{"formula": "Ti₅Pt₂C₃", "sg": "R-3m, No. 166", "xc": "r²SCAN", "density of electronic states at εF [per eV per atom]": 0.67}
{"formula": "Ti₂GaSb₃", "sg": "P-4m2, No. 115", "xc": "r²SCAN", "density of electronic states at εF [per eV per atom]": 0.42}
{"formula": "Y₄NSe₂S", "sg": "P2/m, No. 10", "xc": "r²SCAN", "density of electronic states at εF [per eV per atom]": 0.35}
{"formula": "La₃Fe₂Ga₃", "sg": "C2/m, No. 12", "xc": "r²SCAN", "density of electronic states at εF [per eV per atom]": 0.58}
{"formula": "Mg₆Ir₅Zn", "sg": "Cmmm, No. 65", "xc": "r²SCAN", "density of electronic states at εF [per eV per atom]": 0.39}
{"formula": "RbAg2(CO3)2", "sg": "P-1", "xc": "r²SCAN", "density of electronic states at εF [per eV per atom]": 0.21}
{"formula": "HfZrSbP", "sg": "P-3m1", "xc": "r²SCAN", "density of electronic states at εF [per eV per atom]": 0.23}
{"formula": "TaNb₂VTe₈", "sg": "R3m, No. 160", "xc": "r2SCAN+rVV10", "density of electronic states at εF [per eV per atom]": 0.39}
{"formula": "Mg3Zn2", "sg": "P42/mnm", "xc": "r²SCAN", "density of electronic states at εF [per eV per atom]": 0.34}
{"formula": "Hf₂CoGe₂", "sg": "C2/m, No. 12", "xc": "r²SCAN", "density of electronic states at εF [per eV per atom]": 0.56}
{"formula": "Ti₄AuSnN₂", "sg": "P-6m2, No. 187", "xc": "r²SCAN", "density of electronic states at εF [per eV per atom]": 0.49}
{"formula": "Ba2MgGa", "sg": "Cmcm", "xc": "r²SCAN", "density of electronic states at εF [per eV per atom]": 0.61}
{"formula": "YIr2Si4", "sg": "Pnma", "xc": "r²SCAN", "density of electronic states at εF [per eV per atom]": 0.18}
{"formula": "Mg₃Ag₅Sn", "sg": "P6₃/mcm, No. 193", "xc": "r²SCAN", "density of electronic states at εF [per eV per atom]": 0.24}
{"formula": "HfIr2", "sg": "C2/m", "xc": "r²SCAN", "density of electronic states at εF [per eV per atom]": 0.39}
{"formula": "Sm₅Ga₃", "sg": "P4/ncc, No. 130", "xc": "r²SCAN", "density of electronic states at εF [per eV per atom]": 0.70}
{"formula": "Cu₆AuZn₂", "sg": "C2/m, No. 12", "xc": "r²SCAN", "density of electronic states at εF [per eV per atom]": 0.27}
{"formula": "Ti₆NSe₂", "sg": "C2/m, No. 12", "xc": "r²SCAN", "density of electronic states at εF [per eV per atom]": 0.52}
{"formula": "NbP", "sg": "I41md", "xc": "r²SCAN", "density of electronic states at εF [per eV per atom]": 0.054}
{"formula": "Y3Ag2Ga", "sg": "P4/mmm", "xc": "r²SCAN", "density of electronic states at εF [per eV per atom]": 0.55}
{"formula": "Y2Co2GeSiC", "sg": "Cm", "xc": "r²SCAN", "density of electronic states at εF [per eV per atom]": 0.49}
{"formula": "Ba₂PtO₄", "sg": "I4/mmm, No. 139", "xc": "r²SCAN", "density of electronic states at εF [per eV per atom]": 0.44}
{"formula": "AgAu₂Sn₆", "sg": "C2/m, No. 12", "xc": "r²SCAN", "density of electronic states at εF [per eV per atom]": 0.29}
{"formula": "Sc5AuZn4", "sg": "P4/mmm", "xc": "r²SCAN", "density of electronic states at εF [per eV per atom]": 0.71}